Computed values

- Ge3Te2Se in P-3m1, trigonal, (10-12) slab: r²SCAN+rVV10 surface formation energy 0.33 J/m^2